Computed values

* Cu₂TlAs (I4̄2d): r2SCAN+rVV10 calculated density 8.06 g/cc, formation energy with respect to competing phases 216 meV atom⁻¹, cohesive energy per atom 3.23 eV/atom, DOS(EF) 0.37 per eV per atom
* ScOsO₄ (P2₁/c): r²SCAN calculated density 7.38 g/cc, formation energy with respect to competing phases -25 meV atom⁻¹, cohesive energy per atom 6.19 eV/atom
* CuSi₂P₃ (Imm2), spin-restricted: r²SCAN calculated density 3.30 g/cc, cohesive energy per atom 4.17 eV/atom, DOS(EF) 0.05 per eV per atom
* ZnAl₂TaS₆ (P1): r2SCAN+rVV10 calculated density 4.45 g/cc, formation energy with respect to competing phases 26 meV atom⁻¹, cohesive energy per atom 4.79 eV/atom, DOS(EF) 0.08 per eV per atom
* W2SiO6 (C2/m): r²SCAN calculated density 6.83 g/cc, formation energy with respect to competing phases 59 meV atom⁻¹, cohesive energy per atom 6.53 eV/atom
* trogtalite (cobalt diselenide): vdW-DF-cx calculated density 7.51 g/cc, formation energy with respect to competing phases 15 meV atom⁻¹, DOS(EF) 0.84 per eV per atom [experimental value: density = 7.1618 g/cm³ (300 K)]
* MoFe₂B₄ (Immm): r²SCAN calculated density 7.11 g/cc, formation energy with respect to competing phases 30 meV atom⁻¹, cohesive energy per atom 5.99 eV/atom, DOS(EF) 0.31 per eV per atom
* CaCdSnGeTe₄ (Pmmm): r2SCAN+rVV10 calculated density 6.01 g/cc, formation energy with respect to competing phases 76 meV atom⁻¹, cohesive energy per atom 3.26 eV/atom, DOS(EF) 0.08 per eV per atom
* TiV₂O₆ (P4₂/mnm): r2SCAN+U calculated density 4.52 g/cc, formation energy with respect to competing phases 19 meV atom⁻¹
* MgTi₂VN₄ (I4̄m2): PBEsol calculated density 5.18 g/cc, formation energy with respect to competing phases 55 meV atom⁻¹, DOS(EF) 0.22 per eV per atom
* Ag3InGeO5 (P21/m): r²SCAN calculated density 7.35 g/cc, formation energy with respect to competing phases 26 meV atom⁻¹, cohesive energy per atom 3.98 eV/atom
* trigonal GST-225: r2SCAN+D4 calculated density 5.99 g/cc, formation energy with respect to competing phases 19 meV atom⁻¹, DOS(EF) 0.01 per eV per atom [experimental value: density = 6.441 g/cm³ (trigonal, X-ray density)]
* SbSiSe₄ (P1̄): r2SCAN+rVV10 calculated density 4.43 g/cc
* K2NiC25N(PF6)F4 (P1): r2SCAN+rVV10 calculated density 2.19 g/cc, formation energy with respect to competing phases 93 meV atom⁻¹, cohesive energy per atom 6.34 eV/atom, DOS(EF) 0.10 per eV per atom
* Ta₂MoN (P4/nmm): r²SCAN calculated density 13.78 g/cc, formation energy with respect to competing phases 216 meV atom⁻¹, cohesive energy per atom 7.16 eV/atom, DOS(EF) 0.51 per eV per atom
* VP₂ (vanadium diphosphide) (C2/m): r2SCAN+rVV10 calculated density 4.62 g/cc, cohesive energy per atom 4.70 eV/atom, DOS(EF) 0.107 per eV per atom [experimental value: density = 4.557 g/cm³ (X-ray)]
* Ca₃Sb (I4̄): r²SCAN calculated density 2.93 g/cc, formation energy with respect to competing phases 75 meV atom⁻¹, cohesive energy per atom 2.92 eV/atom, DOS(EF) 0.37 per eV per atom
* wurtzite indium monobismuthide: r²SCAN calculated density 6.96 g/cc, formation energy with respect to competing phases 14 meV atom⁻¹, DOS(EF) 0.02 per eV per atom
* CrOsO₄ (I4₁md): r2SCAN+rVV10 calculated density 8.31 g/cc, formation energy with respect to competing phases 7 meV atom⁻¹, cohesive energy per atom 5.68 eV/atom
* Sc₄FeSi (I422): r²SCAN calculated density 3.63 g/cc, formation energy with respect to competing phases 103 meV atom⁻¹, cohesive energy per atom 4.54 eV/atom, DOS(EF) 0.80 per eV per atom
* ZrAsTe (Immm): r2SCAN+rVV10 calculated density 6.85 g/cc, formation energy with respect to competing phases -13 meV atom⁻¹, cohesive energy per atom 4.89 eV/atom, DOS(EF) 0.11 per eV per atom
* Fe2IrBe (F-43m): r²SCAN calculated density 11.15 g/cc, cohesive energy per atom 5.27 eV/atom, DOS(EF) 0.516 per eV per atom
* SbB₂CO₆ (P1): r2SCAN+rVV10 calculated density 3.41 g/cc, formation energy with respect to competing phases 70 meV atom⁻¹, cohesive energy per atom 5.93 eV/atom, DOS(EF) 0.04 per eV per atom
* BPF₆ (P1): r2SCAN+rVV10 calculated density 2.31 g/cc, formation energy with respect to competing phases 21 meV atom⁻¹, cohesive energy per atom 4.65 eV/atom
* BaIrO₄ (P1): r²SCAN calculated density 7.52 g/cc, formation energy with respect to competing phases 74 meV atom⁻¹, cohesive energy per atom 5.00 eV/atom
* BaYNiO₄ (P1̄): r2SCAN+U calculated density 6.23 g/cc, formation energy with respect to competing phases 58 meV atom⁻¹
* Mg₄Sc₃Ti₅S₁₆ (R3̄m): r²SCAN calculated density 2.85 g/cc, formation energy with respect to competing phases 45 meV atom⁻¹, cohesive energy per atom 4.96 eV/atom, DOS(EF) 0.29 per eV per atom
* GeSiO4 (P-421m): r²SCAN calculated density 5.35 g/cc, formation energy with respect to competing phases 91 meV atom⁻¹, cohesive energy per atom 5.65 eV/atom
* Ga₂SiTe (I4̄2d): r2SCAN+rVV10 calculated density 4.81 g/cc, formation energy with respect to competing phases 28 meV atom⁻¹, cohesive energy per atom 3.53 eV/atom
* CuCdO₂ (Pmma): r2SCAN+U calculated density 7.38 g/cc
* CsTlGe2Te3 (P213): r2SCAN+rVV10 calculated density 5.42 g/cc, formation energy with respect to competing phases 142 meV atom⁻¹, cohesive energy per atom 2.98 eV/atom
* GdRuO₃ (Cmcm): r²SCAN calculated density 8.88 g/cc, formation energy with respect to competing phases 72 meV atom⁻¹, cohesive energy per atom 6.14 eV/atom